Formula; Space group; Functional; Mean atomic volume [Å3/atom]
Ag7Mg; P-6m2; PET-OMat-S (machine-learned potential); 17.9